Relaxed structures from a DFT study of Si on C's site near the interface of SiO2 on 4H-SiC(1-100)

They can include metastable forms and reference structures, such as a clean host or a free molecule. Learned potentials proposed many of the starting structures, and made any amorphous part.

A periodic cell (C159H8O138Si225, charge +1, net moment 1 μB), relaxed in HSE06:
530
Lattice="12.3112 10.0772 0 -12.3112 10.0772 0 -0.1149 0.7693 25.09" pbc="T T T"
Si -4.679 5.168 0.203
Si 4.532 5.285 0.196
C -4.541 7.074 0.204
C 7.768 7.074 0.211
C -7.701 7.197 0.17
C 1.496 7.187 0.245
C 4.611 7.198 0.171
H -9.272 10.036 0.187
H 3.042 10.034 0.185
Si -4.683 15.246 0.209
Si 4.535 15.362 0.192
Si 1.485 5.298 0.335
Si 1.486 15.374 0.328
C 1.495 17.263 0.254
Si -1.555 5.148 0.376
C -1.563 7.04 0.375
Si -1.558 15.227 0.372
C -1.565 17.119 0.382
Si 3.032 2.793 1.147
Si -9.25 7.769 1.141
Si -6.14 7.776 1.061
Si 3.061 7.769 1.139
Si 6.17 7.776 1.066
Si 3.034 12.868 1.14
C -3.155 14.624 1.149
C -6.235 14.66 1.074
C 6.082 14.66 1.068
Si -3.118 2.703 1.244
Si -0.009 2.654 1.178
C -3.151 4.547 1.151
C -0.003 4.542 1.198
C 3.039 4.686 1.208
Si -3.092 7.762 1.204
Si -0.025 7.765 1.19
Si 9.218 7.763 1.21
C -9.264 9.638 1.211
C -0.071 9.643 1.206
C 3.049 9.637 1.208
C -6.141 9.66 1.173
C -3.116 9.658 1.193
C 6.174 9.66 1.175
C 9.199 9.66 1.197
Si -0.012 12.73 1.167
Si -6.214 12.774 1.154
Si -3.123 12.779 1.239
Si 6.103 12.774 1.151
C -0.005 14.617 1.187
C 3.041 14.761 1.199
Si -0.026 17.843 1.194
C -0.07 19.722 1.211
Si -7.715 10.288 2.033
Si 1.504 10.278 2.048
Si 4.598 10.287 2.03
C -7.757 12.187 2.024
C 1.533 12.171 2.04
C 4.558 12.185 2.015
C -1.561 2.088 2.089
C 1.534 2.096 2.053
Si -10.807 10.28 2.055
Si -4.644 10.274 2.097
Si -1.585 10.269 2.102
Si 7.671 10.275 2.1
Si 10.729 10.271 2.108
C -4.676 12.17 2.078
C -1.564 12.163 2.08
C 7.64 12.17 2.079
Si -6.195 5.226 2.883
Si -3.124 5.221 2.931
Si 6.11 5.226 2.891
C -6.159 7.126 2.861
C 3.055 7.148 2.93
C 6.15 7.125 2.866
Si -3.129 15.298 2.926
C 3.056 17.226 2.928
Si -0.022 5.21 2.967
Si 3.047 5.262 2.968
C -3.099 7.116 2.956
C -0.022 7.11 2.952
Si -0.025 15.287 2.955
Si 3.049 15.339 2.957
C -3.102 17.194 2.96
C -0.023 17.187 2.953
Si -1.565 2.715 3.846
Si 1.515 2.719 3.833
C -4.661 4.604 3.812
C -1.576 4.602 3.837
C 4.584 4.612 3.828
Si -4.645 7.746 3.813
Si -1.561 7.741 3.839
Si 7.666 7.746 3.816
Si -7.705 7.764 3.786
Si 1.514 7.758 3.831
Si 4.605 7.763 3.789
C -10.809 9.647 3.833
C 1.501 9.645 3.827
C -7.716 9.652 3.813
C 4.598 9.651 3.811
Si -7.74 12.799 3.812
Si -4.66 12.794 3.834
Si -1.569 12.791 3.836
Si 1.514 12.794 3.817
Si 4.575 12.798 3.8
Si 7.657 12.794 3.834
C -4.667 14.681 3.812
C -1.582 14.678 3.822
C 1.513 14.684 3.848
C 4.589 14.689 3.811
Si -1.561 17.82 3.841
Si 1.515 17.836 3.829
C 1.515 4.609 3.868
C -4.643 9.633 3.851
C -1.575 9.63 3.858
C 7.672 9.634 3.855
C 10.739 9.632 3.864
Si -0.03 0.198 4.728
C -0.028 2.096 4.726
Si -9.263 10.276 4.705
Si -6.187 10.276 4.708
Si -3.109 10.27 4.731
Si -0.032 10.273 4.719
Si 3.048 10.274 4.696
Si 6.127 10.277 4.707
Si 9.206 10.271 4.737
C -9.267 12.173 4.719
C -6.198 12.17 4.699
C -3.112 12.168 4.717
C -0.03 12.17 4.708
C 3.045 12.169 4.697
C 6.116 12.169 4.691
C 9.204 12.169 4.725
Si -4.649 5.239 5.589
Si -1.569 5.238 5.614
Si 1.508 5.241 5.641
Si 4.584 5.242 5.603
C -7.715 7.138 5.574
C -4.644 7.13 5.59
C -1.567 7.127 5.613
C 1.509 7.134 5.618
C 4.594 7.137 5.582
C 7.666 7.131 5.593
Si -4.653 15.317 5.589
Si -1.576 15.316 5.595
Si 1.503 15.318 5.616
Si 4.589 15.319 5.582
C -1.567 17.206 5.612
C 1.509 17.212 5.611
Si -3.102 2.719 6.494
Si -0.038 2.722 6.496
Si 3.038 2.724 6.489
C -3.103 4.608 6.492
C -0.035 4.611 6.535
C 3.049 4.615 6.538
Si -9.256 7.757 6.479
Si -6.179 7.759 6.467
Si -3.108 7.756 6.485
Si -0.038 7.756 6.499
Si 3.055 7.758 6.485
Si 6.132 7.761 6.469
Si 9.206 7.759 6.487
C -9.269 9.648 6.484
C -6.183 9.647 6.479
C -3.105 9.644 6.498
C -0.038 9.644 6.494
C 3.043 9.647 6.477
C 6.13 9.648 6.48
C 9.212 9.647 6.506
Si -6.188 12.795 6.462
Si -3.106 12.797 6.485
Si -0.042 12.8 6.474
Si 3.039 12.8 6.459
Si 6.125 12.797 6.451
C -6.191 14.683 6.476
C -3.108 14.686 6.481
C -0.047 14.688 6.496
C 3.05 14.689 6.491
C 6.121 14.683 6.461
Si -0.034 17.834 6.5
C -0.034 19.724 6.502
Si -7.724 10.275 7.348
Si 4.586 10.284 7.338
C -7.724 12.174 7.336
C 1.491 12.176 7.341
C 4.586 12.174 7.31
C 7.662 12.172 7.349
C -1.563 2.105 7.408
C 1.489 2.102 7.378
Si -10.811 10.279 7.377
Si -4.645 10.278 7.364
Si -1.571 10.282 7.382
Si 1.499 10.284 7.358
Si 7.67 10.28 7.365
Si 10.748 10.283 7.396
C -4.65 12.172 7.353
C -1.567 12.181 7.387
C -6.169 7.129 8.234
C 6.141 7.135 8.241
Si -6.181 15.321 8.235
Si 6.121 15.316 8.222
Si -3.103 5.244 8.268
Si -0.047 5.244 8.322
Si 3.054 5.251 8.331
C -3.108 7.135 8.263
C -0.051 7.134 8.287
C 3.054 7.144 8.284
Si -3.101 15.323 8.255
Si -0.057 15.319 8.276
Si 3.049 15.316 8.272
C -3.104 17.215 8.262
C -0.045 17.21 8.283
C 3.054 17.21 8.265
Si 1.47 2.715 9.148
C -4.658 4.61 9.089
Si -7.692 7.739 9.126
Si -4.644 7.762 9.141
Si 1.488 7.776 9.132
Si 4.626 7.776 9.122
Si 7.675 7.768 9.14
C -7.715 9.623 9.109
C -4.639 9.648 9.135
C 1.485 9.659 9.139
C 4.589 9.65 9.106
C 7.676 9.651 9.139
Si -7.711 12.799 9.085
Si -4.648 12.801 9.116
Si 1.475 12.799 9.102
Si 4.591 12.803 9.055
Si 7.66 12.802 9.111
C -4.646 14.69 9.099
C 1.483 14.685 9.141
Si 1.503 17.828 9.146
Si -1.568 2.729 9.196
C -1.583 4.622 9.243
C 4.617 4.616 9.195
Si -1.598 7.766 9.175
C -10.825 9.638 9.153
C -1.573 9.654 9.158
C 10.751 9.655 9.175
Si -1.57 12.812 9.169
C -1.589 14.701 9.21
C 4.605 14.688 9.15
Si -1.585 17.842 9.174
C 1.505 4.608 9.251
C -9.267 12.108 9.878
C 3.044 12.152 9.877
C 6.103 12.168 9.937
Si -9.256 10.202 9.982
Si -6.188 10.274 9.982
Si -3.108 10.292 10.034
Si -0.051 10.303 10.05
Si 3.046 10.265 9.974
Si 6.125 10.291 9.976
Si 9.211 10.292 10.041
C -6.203 12.16 9.958
C -3.12 12.176 10.014
C 9.187 12.173 10.02
C -0.025 2.117 10.135
C -0.027 12.201 10.082
Si -0.035 20.359 10.09
Si -4.679 5.246 10.831
Si -4.607 15.327 10.845
C -7.651 7.124 10.906
C -4.642 7.144 10.922
C 1.465 7.185 10.916
C 4.682 7.194 10.915
C 7.681 7.153 10.922
Si 1.477 15.329 10.909
C 1.508 17.215 10.924
Si 1.352 5.297 11.03
Si 4.833 5.302 10.968
C -1.629 7.169 10.988
Si 4.644 15.313 10.955
Si -1.589 15.353 11.018
C -1.609 17.242 10.976
Si -1.636 5.277 11.053
Si -9.294 12.584 11.593
Si 3.03 12.815 11.563
Si 3.075 7.766 11.682
C -6.177 9.679 11.744
C 6.131 9.714 11.747
Si -6.236 12.763 11.707
Si 6.057 12.77 11.684
C 3.037 14.692 11.719
C -3.223 4.575 11.785
Si -6.147 7.807 11.81
Si -0.083 7.822 11.786
Si 6.19 7.854 11.814
C -9.243 9.566 11.77
C 3.043 9.613 11.77
C -3.109 9.713 11.824
C -0.065 9.673 11.841
C 9.212 9.713 11.831
Si -3.105 12.782 11.784
Si 9.192 12.774 11.791
C 6.192 14.64 11.833
C -3.162 14.662 11.807
Si -0.046 17.839 11.798
Si 3.107 17.771 11.752
Si -3.165 7.84 11.869
Si -0.032 12.865 11.889
C -6.009 14.631 11.854
C -0.049 14.752 11.924
Si -3.138 17.917 11.85
C -0.04 19.699 11.879
Si -0.046 2.756 11.959
C -0.118 4.676 12.04
Si 3.173 4.952 12.414
C 4.496 12.192 12.544
Si -7.718 10.242 12.638
Si 1.511 10.307 12.604
Si 4.575 10.313 12.617
C -7.8 12.129 12.577
C -4.706 12.203 12.63
C 1.599 12.19 12.584
C 7.585 12.215 12.622
C 1.571 2.006 12.681
C -1.604 2.086 12.733
Si -10.761 10.162 12.683
Si -4.675 10.338 12.662
Si 7.64 10.355 12.659
C -1.581 12.195 12.697
Si -1.584 10.331 12.776
Si 10.747 10.289 12.806
O -3.642 4.953 13.134
O 3.166 6.874 13.127
O -3.59 15.017 13.172
O 3.298 17.015 13.207
O -0.14 7.18 13.301
O -0.101 17.19 13.3
O -5.958 7.506 13.437
O 6.38 7.518 13.437
Si 2.996 15.428 13.427
O -3.375 7.58 13.497
Si -5.138 14.524 13.536
Si 7.127 14.532 13.494
O -3.342 17.652 13.474
Si 0.08 15.603 13.622
Si 0.022 5.604 13.71
H -1.647 12.591 13.719
H -1.681 2.478 13.756
O 3.732 4.399 13.852
O 2.095 12.643 13.873
O -4.99 12.908 13.87
O 7.287 12.923 13.857
O 2.063 2.402 13.983
H -7.696 9.801 14.047
H 4.589 9.834 14.017
Si -8.628 12.857 14.057
Si 3.734 12.87 14.073
O -10.564 9.597 14.184
O -4.737 9.728 14.173
O 7.601 9.737 14.168
O 1.526 9.916 14.167
O 1.572 15.358 14.161
Si -4.699 8.1 14.324
Si 7.661 8.111 14.301
O 3.983 14.481 14.313
O 10.827 9.811 14.376
O -1.572 9.882 14.353
O 1.486 5.613 14.451
Si 2.514 6.864 14.693
O -5.723 5.128 14.817
O -0.965 5.131 14.887
O -5.812 15.123 14.864
O -0.862 15.21 14.877
Si 1.604 8.904 15.412
O 4.175 12.09 15.38
O -8.049 12.367 15.436
Si 1.789 18.985 15.646
O 3.735 6.535 15.672
O 2.793 17.704 15.763
O -4.738 7.816 15.915
O 7.678 7.795 15.875
O 0.108 8.542 15.916
Si -1.24 9.449 15.882
Si -1.108 19.456 15.902
O 0.252 18.563 15.96
Si -0.91 4.668 16.445
Si -0.75 14.748 16.426
Si 6.137 15.116 16.362
O -1.207 3.08 16.473
O 2.469 9.694 16.528
O -1.176 13.187 16.474
Si -5.812 14.982 16.484
O 5.053 16.311 16.546
O -2.453 8.678 16.575
O -2.334 18.708 16.62
O -9.951 10.031 16.675
O -0.895 10.689 16.833
O 11.55 10.666 16.799
Si -8.323 7.396 16.857
Si 4.347 12.688 16.867
O 5.624 13.66 16.862
O -4.266 14.881 16.865
Si 4.46 7.069 17.017
O 4.79 8.671 16.984
Si -7.964 12.889 16.957
O 0.564 4.887 17.138
O -7.651 8.887 17.065
O -6.57 13.677 17.074
O 0.747 14.871 17.055
O 3.131 3.843 17.242
O -4.804 5.168 17.156
O -2.086 5.418 17.238
O 5.791 6.19 17.164
Si -3.884 8.325 17.235
Si 8.515 8.263 17.214
O 3.149 13.677 17.274
O -1.771 15.544 17.385
Si -0.518 2.001 17.464
Si 3.745 9.821 17.523
Si -0.579 12.087 17.497
O 1.047 2.381 17.645
Si -8.655 10.052 17.658
O 4.394 11.298 17.704
O 1.004 12.351 17.712
O -8.016 11.528 17.825
Si 1.637 3.877 17.864
Si 1.678 13.821 17.88
Si -3.505 5.483 18.017
O 7.79 9.525 17.98
O -4.581 9.604 17.995
Si -3.271 15.469 17.982
O 3.405 6.868 18.233
O -3.686 17.041 18.215
O -3.7 7.093 18.306
O 3.249 17.115 18.254
O -1.146 2.128 18.935
O 3.247 9.399 19
O -1.217 12.258 18.96
O -9.086 9.555 19.137
O -3.482 4.323 19.162
O -3.394 14.404 19.206
O 1.806 4.258 19.416
O 1.831 14.272 19.415
Si 3.369 7.871 19.52
Si 8.023 10.141 19.503
Si -4.303 10.172 19.526
Si -8.963 7.99 19.563
O 9.599 9.748 19.63
O -2.727 9.762 19.625
O -4.423 11.832 19.813
O 7.885 11.806 19.782
O 4.819 7.707 20.19
O -7.487 7.751 20.16
O -0.616 8.128 20.346
Si 8.542 13.278 20.325
O 2.071 7.548 20.387
Si -3.741 13.285 20.358
O -0.61 18.206 20.37
Si -1.002 2.133 20.546
O -5.292 9.281 20.505
O 7.013 9.264 20.475
O 2.095 17.717 20.487
Si -1.011 12.22 20.567
Si -1.635 9.348 20.74
Si -1.631 19.422 20.759
Si 1.206 4.307 20.914
Si 1.226 14.373 20.906
O -0.761 10.686 21.03
O 0.448 15.797 21.045
O -2.402 2.748 21.061
O 0.199 3.057 21.09
O 0.397 5.711 21.073
Si 0.618 7.318 21.056
Si -6.202 8.037 21.092
Si 6.114 8.028 21.096
O 11.541 10.689 21.055
O -2.402 12.81 21.133
O 0.195 13.143 21.099
Si 0.632 17.407 21.084
O -5.387 6.64 21.268
O 6.937 6.643 21.279
O -4.513 14.226 21.47
O 7.795 14.217 21.463
O -2.618 8.949 21.949
O 2.443 4.137 21.977
O 9.68 8.952 21.956
O 2.457 14.203 21.976
Si -4.508 5.614 22.182
Si -4.501 15.695 22.193
O -3.075 6.407 22.364
O -3.069 16.485 22.38
O 0.668 7.898 22.549
O -6.831 8.325 22.545
O 5.493 8.339 22.546
O 0.635 17.957 22.591
Si -2.93 7.873 23.078
O -9.375 8.979 23.14
O 2.945 8.984 23.135
Si -2.936 17.954 23.088
Si 2.747 4.509 23.521
Si 2.755 14.584 23.517
Si 1.414 8.793 23.648
Si -7.837 8.931 23.628
Si 4.482 8.935 23.63
O -4.985 5.45 23.736
O -11.551 10.298 23.702
O 0.758 10.296 23.695
O -7.333 10.49 23.749
O -4.991 15.529 23.742
Si 1.406 18.868 23.659
O 4.093 5.422 23.781
O 4.981 10.495 23.753
O 4.101 15.497 23.777
O 1.462 5.42 23.932
O -4.299 8.232 23.92
O 8.004 8.231 23.927
O -1.818 10.948 23.911
O -4.663 10.984 23.881
O 7.655 10.984 23.883
O 10.498 10.954 23.914
O 1.469 15.496 23.924
H -1.616 5.493 24.058
O -1.654 8.101 24.057
H -1.623 15.577 24.053
O -1.664 18.193 24.067
Si -0.325 1.041 24.584
O 2.863 3.267 24.596
Si -0.328 11.115 24.578
Si -6.138 11.199 24.57
Si 6.18 11.2 24.572
Si -3.24 11.291 24.618
Si 9.076 11.292 24.623
O 2.868 13.34 24.59
O -0.085 2.657 24.792
O -0.09 12.731 24.782
O -6.358 12.805 24.768
O 5.965 12.806 24.765
O -3.228 12.91 24.83
O 9.089 12.911 24.835
